Calculated properties

| Crystal | Space group | System | Theory | Remark | ΔE_sub [eV] |
|---|---|---|---|---|---|
| Ruddlesden-Popper Ni2K3F7 | - | Ba on the K site (9-fold site), on 1 of 6 sublattice sites | DFT (PBEsol) | not the ground state | -2.18 |
| Bi3InSe6 | P21/m | S substituting for Se (site 2 of 6), 1 in 24 | HSE06 hybrid DFT | - | 0.06 |
| zinc-blende InAs | F-43m | Cl substituting for As, 1 in 16 | DFT (PBEsol) | doubtful | 0.57 |
| AlSr | Cmcm, No. 63 | Sn on the Al site (4-fold site), on 1 of 16 sublattice sites | HSE06 hybrid DFT | - | -0.74 |
| CuRbC2 | P4_2/mmc, No. 131 | Ge on the C site, on 1 of 16 sublattice sites | DFT-LDA | doubtful: it includes the strain energy of another functional's geometry | 1.85 |
| NbTaAsP | Pc, No. 7 | vanadium on the Ta site (site 1 of 2), on 1 of 8 sublattice sites | SG4 | doubtful: it includes the strain energy of another functional's geometry | 0.39 |
| Pt2ScLa2 | P4/mbm, No. 127 | Co on the Pt site, on 1 of 12 sublattice sites | DFT (PBEsol) | - | 2.17 |
| Pb2SeTe | P2/m, No. 10 | I on the Se site (site 2 of 2), on 1 of 6 sublattice sites | rVV10 | doubtful: it includes the strain energy of another functional's geometry | -0.02 |
| OsTiSr2O6 | Fm-3m, No. 225 | N on the O site, on 1 of 18 sublattice sites | DFT (PBEsol) | - | 2.88 |
| Zn2Cd2Se3Te | Cm, No. 8 | As on the Se site (site 1 of 6), on 1 of 12 sublattice sites | r2SCAN meta-GGA | - | 2.03 |
| ZnSiPAs | I2_12_12_1, No. 24 | Bi on the P site, on 1 of 8 sublattice sites | r²SCAN+rVV10 | - | 1.81 |
| AlCo2Si2 | P-3m1, No. 164 | Sb on the Si site, on 1 of 18 sublattice sites | PET-MAD-S 1.6 (machine-learned potential) | - | 1.84 |
| Sb4Te3 | R-3m | Pd substituting for Sb (6-fold site), 1 in 16 | HSE06 hybrid DFT | doubtful: it includes the strain energy of another functional's geometry | -0.05 |
| As2S5 | C2/c | Se substituting for S (site 2 of 3), 1 in 20 | SevenNet-l3i5+D3(BJ) (machine-learned potential) | doubtful: it relaxed to a cell whose proportions differ from the given one's by over 8% | 0.27 |
| SnRhS | P-1, No. 2 | Sb on the S site, on 1 of 12 sublattice sites | DFT-LDA | doubtful: it includes the strain energy of another functional's geometry | 1.38 |
| W2TaN3 | P3m1, No. 156 | O on the N site (site 3 of 6), on 1 of 24 sublattice sites | DFT-LDA | doubtful: it includes the strain energy of another functional's geometry | -1.17 |
| InGa2Al2Sb5 | Cm | Si substituting for Ga (site 1 of 2), 1 in 6 | r2SCAN meta-GGA | doubtful | 1.46 |
| V2W | Fd-3m | Cr substituting for V, 1 in 16 | r2SCAN meta-GGA | - | 0.42 |
| Sr9In3O2 | P-3m1 | Ba substituting for Sr (12-fold site), 1 in 18 | HSE06 hybrid DFT | - | 0.03 |
| 2H beta-GaSe | - | vanadium on the Ga site, on 1 of 16 sublattice sites | r²SCAN+D3(BJ) | - | 1.02 |
| Ba2Ag4Sn3Bi | P-4m2 | In substituting for Sn (4-fold site), 1 in 12 | HSE06 hybrid DFT | - | -0.03 |
| Pb4SnS5 | C2/m | Cl substituting for S (next to 5 Pb and 1 Sn), 1 in 15 | r²SCAN+rVV10 | doubtful: it includes the strain energy of another functional's geometry | -0.52 |
| GaLa3O6 | Cmc2_1, No. 36 | S on the O site (site 1 of 4), on 1 of 24 sublattice sites | r²SCAN-L | doubtful: it includes the strain energy of another functional's geometry | 2.70 |
| ZnCu2SiS4 | Pmn2_1, No. 31 | Fe on the Cu site, on 1 of 8 sublattice sites | DFT (PBEsol) | - | 1.12 |
| LuSBr | Pmmn, No. 59 | Cl on the S site, on 1 of 8 sublattice sites | HSE06+D3(BJ) | doubtful: it includes the strain energy of another functional's geometry | 1.45 |
| Cu9Sn2Sb | C2/m | Ag substituting for Cu (site 1 of 4), 1 in 36 | PET-OMat-S (machine-learned potential) | - | 0.19 |
| low-pressure Mg3BN3 | - | Cr on the B site, on 1 of 8 sublattice sites | DFT (PBEsol) | - | 4.14 |
| ScK2CsP2O8 | P-3m1, No. 164 | Ca on the K site, on 1 of 4 sublattice sites | DFT (PBEsol) | - | 1.13 |
| Y2PtPd3In2 | P3m1 | Cd substituting for In (next to 6 Pd), 1 in 8 | PET-MAD-S 1.6 (machine-learned potential) | - | 0.54 |
| RhNb | P4/mmm, No. 123 | Sb on the Rh site, on 1 of 16 sublattice sites | SOGGA | doubtful: it includes the strain energy of another functional's geometry | -0.09 |
| GdOCl | P4/nmm | S substituting for Cl, 1 in 8 | DFT (PBEsol) | - | 2.94 |
| tetragonal ZrO2 | - | Sn on the Zr site, on 1 of 16 sublattice sites | optB86b-vdW | doubtful: it includes the strain energy of another functional's geometry | 5.88 |